First-principles data

| Compound | Space group | Case | Method | Remark | E<sub>form</sub> [eV/atom] | experimental value |
|---|---|---|---|---|---|---|
| orthorhombic RuMn<sub>5</sub> | Amm2 | - | SevenNet-0 (machine-learned potential) | - | -0.04 | - |
| triclinic B<sub>5</sub>P<sub>2</sub>AsSb<sub>2</sub> | P1 | P1 order with 44% unlike pairs | DFT-HSE06 | - | -0.03 | - |
| tetragonal Ga<sub>2</sub>Ir<sub>2</sub>ZrHfMg<sub>2</sub> | P-4m2 | - | BLYP | doubtful: it includes the strain energy of another functional's geometry | -0.52 | - |
| Ca2HfS2Se2 | I4/mmm | - | DFT-PBEsol | - | -1.65 | - |
| tetragonal Al<sub>4</sub>Mn<sub>3</sub>PdY<sub>2</sub> | P-4m2 | - | PET-OMat-S (machine-learned potential) | doubtful: it relaxed to a cell whose proportions differ from the given one's by over 8% | -0.28 | - |
| orthorhombic PdWSi | Pnma | - | DFT-r2SCAN | doubtful: it relaxed to a cell whose proportions differ from the given one's by over 8% | -0.18 | - |
| AgAlGeO4 | I-4 | I-4 order with 33% unlike pairs | DFT-PBEsol | - | -1.79 | - |
| tetragonal Rh<sub>4</sub>Cr<sub>3</sub> | I4/mmm | - | r2SCAN-L | - | 0.03 | - |
| wurtzite CdO | P63mc | started as wurtzite | RPA@r2SCAN | - | -1.18 | CdO (Fm-3m): formation enthalpy -259.16 kJ/mol (298 K) |
| tetragonal Ni<sub>2</sub>FeTi | I4/mmm | - | DFT-r2SCAN | doubtful | -0.29 | - |
| Ba3CaTa4Ir4 | I4mm | - | PET-MAD-S 1.6 (machine-learned potential) | - | -0.42 | - |
| MnSe2 | P-3m1 | - | r2SCAN-L | doubtful: it includes the strain energy of another functional's geometry | -0.61 | MnSe2 (Pa-3): formation enthalpy -180.5 kJ/mol, or -0.62359 eV/atom (298 K) |
| Ca2FeRh3 | R-3m | - | DFT-PBEsol | not the ground state | -0.26 | - |
| monoclinic In<sub>3</sub>CuAg<sub>4</sub> | P2/m | - | DFT-r2SCAN | doubtful: it includes the strain energy of another functional's geometry | 0.03 | - |
| rhombohedral Pd<sub>8</sub>PtLi<sub>3</sub> | R-3m | - | DFT-HSE06 | - | -0.18 | - |
| hexagonal AlCo<sub>3</sub>U<sub>2</sub> | P6<sub>3</sub>/mmc | - | OFR2 | doubtful: it includes the strain energy of another functional's geometry | -0.30 | - |
| monoclinic NiPdPt<sub>2</sub>Si<sub>4</sub> | Pm | - | DFT (LDA) | doubtful: it includes the strain energy of another functional's geometry | -0.65 | - |
| tetragonal ScInB<sub>2</sub>N<sub>4</sub> | I-42m | - | MACE-MPA-0 (machine-learned potential) | - | -0.43 | - |
| monoclinic TiHf<sub>3</sub>S<sub>6</sub>Se<sub>2</sub> | C2/m | - | SevenNet-l3i5 (machine-learned potential) | doubtful: it includes the strain energy of another functional's geometry | -1.42 | - |
| monoclinic Fe<sub>2</sub>Ca<sub>2</sub>NaN<sub>3</sub> | Cc | - | PET-OMat-S (machine-learned potential) | - | -0.49 | - |
| orthorhombic C<sub>4</sub>H<sub>9</sub>NS<sub>3</sub> | P2<sub>1</sub>2<sub>1</sub>2<sub>1</sub> | - | MACE-MPA-0+D3(BJ) (machine-learned potential) | doubtful: it relaxed to a cell whose proportions differ from the given one's by over 8% | -0.23 | - |
| PtSe | R-3m | - | DFT-HSE06 | doubtful: it includes the strain energy of another functional's geometry | -0.36 | - |
| trigonal InAlPBi | P3m1 | - | SevenNet-l3i5 (machine-learned potential) | - | -0.10 | - |
| monoclinic Al<sub>4</sub>CuPtCaSr | C2 | C2 order | DFT-PBEsol | - | -0.56 | - |
| tetragonal HgMgCa<sub>2</sub>P<sub>4</sub> | I-4m2 | - | MACE-MPA-0 (machine-learned potential) | - | -0.51 | - |
| KGdTe4 | P4/nbm | - | DFT-PBEsol | - | -0.94 | - |
| trigonal NbHf<sub>4</sub>S<sub>8</sub>Te<sub>2</sub> | P3m1 | - | DFT-HSE06 | doubtful: it includes the strain energy of another functional's geometry | -1.45 | - |
| Rh3NiAl6 | Amm2 | - | DFT-r2SCAN | doubtful: it includes the strain energy of another functional's geometry | -0.82 | - |
| tetragonal ScSi<sub>2</sub> | I4/mmm | - | PET-OMat-S (machine-learned potential) | - | -0.29 | - |
| hexagonal SnIrZr | P-62m | - | r2SCAN+SOC | - | -0.81 | - |
| Ag4In3Sn3 | P2/c | - | PET-OMat-S (machine-learned potential) | - | 0.02 | - |
| Pt2NiAg3 | C2/m | - | DFT-HSE06 | - | 0.05 | - |